r2SCAN+U run on strontium cobaltite (Cmc2₁, No. 36) finished: C44 = 72.5 GPa, C55 = 84.3 GPa, C66 = 87.9 GPa
DFT-r2SCAN run on La6MgSi2 (Immm) finished: total magnetic moment per atom = 0.09 μB/atom
DFT-r2SCAN run on Ga₂(TeO₃)₃·3H₂O (R3c, No. 161) finished: effective mass of electrons = 2.10 m_0
r2SCAN + SOC run on CrFeAlB₂ (Amm2, No. 38) finished: spin magnetization = 0.25 T
DFT-r2SCAN run on Ta₃RuB₇ (Cmcm, No. 63) finished: density of states at the Fermi energy = 0.21 per eV per atom
DFT-r2SCAN run on Sc₄PdZn₂Ga (R3̄m, No. 166) finished: CIE L* = 73, CIELAB a* = 3, colour coordinate b* = 2, C*ab = 4
DFT-r2SCAN run on TlIr₂F₁₁ (Ibam, No. 72) finished: average Bader volume per Tl atom = 30.6 Å3, average Bader volume per Ir atom = 11.0 Å3, average Bader volume per F atom = 15.3 Å3
DFT-r2SCAN run on ZrPdPt₄ (Cmcm, No. 63) finished: formation energy from the elements = -0.76 eV atom⁻¹
DFT-r2SCAN run on Sc₄SbPTe₂ (P2/m, No. 10) finished: electronic density of states N(EF) with SO coupling = 0.51 per eV per atom
DFT-r2SCAN run on SrPtIn (P2₁/m, No. 11) finished: orbital-resolved DOS at EF for Sr 4d (eV⁻¹ per Sr atom) = 0.42, orbital-resolved DOS at EF for Pt 5d (eV⁻¹ per Pt atom) = 0.24, orbital-resolved DOS at EF for In 5s (eV⁻¹ per In atom) = 0.063, orbital-resolved DOS at EF for In 5p (eV⁻¹ per In atom) = 0.72
DFT-r2SCAN run on BaPdIn (P2₁3, No. 198) finished: indium 5p occupation number per atom = 2.4, occupied In 5p band centre relative to EF = -1.77 eV
DFT-r2SCAN run on NiSnS (P2₁3, No. 198) finished: average Bader volume per Ni atom = 12.6 Å3, average Bader volume per Sn atom = 19.1 Å3, average Bader volume per S atom = 19.3 Å3
DFT-r2SCAN run on RhSi₄P₄ (P1, No. 1) finished: formation energy from the elements = -0.35 eV atom⁻¹
DFT-r2SCAN run on Y₃ScO (Pm3̄m, No. 221) finished: formation energy from the elements = -1.19 eV atom⁻¹
DFT-r2SCAN run on Ba2Zn2Ge (C2/m) finished: total magnetic moment per atom = 0.04 μB/atom
DFT-r2SCAN run on Sc₂PdB₆ (Pbam, No. 55) finished: C11 = 487 GPa, C12 = 107 GPa, C13 = 84.1 GPa, C22 = 458 GPa, C23 = 87.4 GPa, C33 = 352 GPa
r2SCAN+U run on CeCmZr₂O₇ (Imma, No. 74) finished: mean net atomic charge of Ce from Bader analysis = 2.16 e, ⟨q_Bader⟩(Cm) = 2.16 e, mean net atomic charge of Zr from Bader analysis = 2.68 e, mean net atomic charge of O from Bader analysis = -1.38 e
DFT-r2SCAN run on Rb₂Tl₄O₇ (P3̄1m, No. 162) finished: effective mass of electrons = 0.20 m_0
r2SCAN+rVV10 shifted to the HSE06 gap run on KAgHfSe₂S (P2₁/m, No. 11) finished: long-wavelength refractive index = 2.59, clamped-ion dielectric permittivity ε(∞) = 6.72, refractive index at 589 nm = 2.98, birefringence in the long-wavelength limit = 0.263, birefringence at 589 nm = 0.673, E_onset (direct absorption, α = 1/μm) = 2.10 eV
DFT-r2SCAN run on Ca₂YZn₉ (R3̄m, No. 166) finished: density of states at the Fermi energy = 0.41 per eV per atom
r2SCAN+rVV10 run on K₂CuAs (Cmcm, No. 63) finished: volume = 27.1 Å^3/atom
r2SCAN+rVV10 run on C13H14Cl2N2Pb (P21/m) finished: effective mass of electrons along the crystallographic b axis = 1.4 m_0, effective mass of electrons at an angle of 13° to the normal of the ab plane = 2.8 m_0, electron m* at 13° relative to the a axis = 3.0 m_0
DFT-r2SCAN run on HfAl2Ge (I4/mmm) finished: hafnium 5d occupation number per atom = 3.5, occupied Hf 5d band centre relative to EF = -3.01 eV, aluminum 3p occupation number per atom = 2.1, occupied Al 3p band centre relative to EF = -4.23 eV, germanium 4s occupation number per atom = 1.3, occupied Ge 4s band centre relative to EF = -9.13 eV
r2SCAN shifted to the HSE06 gap + SOC run on Ba₂InO₃I (P4/nmm, No. 129) finished: ordinary-ray index of refraction at a wavelength of 589 nm = 2.09, refractive index along the c axis at 589 nm = 2.14
r2SCAN+rVV10 run on Y₅SnTe₅ (C2/m, No. 12) finished: electronic density of states N(EF) with SO coupling = 0.22 per eV per atom
r2SCAN+rVV10 shifted to the HSE06 gap run on C12H20N2O (P21) finished: E_onset (direct absorption, α = 1/μm) = 4.26 eV, calculated optical absorption onset relative to Eg = 0.03 eV, E_onset (direct absorption, α = 10/μm) = 4.38 eV, α_direct at λ = 589 nm = 0.00 per μm, theoretical maximum power conversion efficiency of a 0.5 μm thick solar cell from direct absorption = 0.0 %
r2SCAN shifted to the HSE06 gap + SOC run on Rb₂PbZnCl₆ (R3̄, No. 148) finished: E_onset (direct absorption, α = 1/μm) = 4.20 eV, calculated optical absorption onset relative to Eg = 0.68 eV, E_onset (direct absorption, α = 10/μm) = 4.20 eV, α_direct at λ = 589 nm = 0.00 per μm, theoretical maximum power conversion efficiency of a 0.5 μm thick solar cell from direct absorption = 0.0 %
r2SCAN + SOC run on AlTc₃O₁₂ (R3c, No. 161) finished: valence-band spin splitting Δv = 1 meV, conduction-electron spin splitting = 0.00 meV
DFT-r2SCAN run on strontium hexafluoroarsenate (I4̄2d, No. 122) finished: NN As–F separation = 1.70 Å, NN Sr–F separation = 2.47 Å
DFT-r2SCAN run on RuRh4Al5 (P4/mmm) finished: bulk modulus = 216 GPa
DFT-r2SCAN run on BaSrBiInO₆ (F4̄3m, No. 216) finished: NN Bi–O separation = 2.08 Å, NN In–O separation = 2.12 Å, NN Ba–O separation = 2.97 Å, NN Sr–O separation = 2.97 Å
r2SCAN+rVV10 run on KLiSbBr₆ (P312, No. 149) finished: effective mass of electrons = 2.90 m_0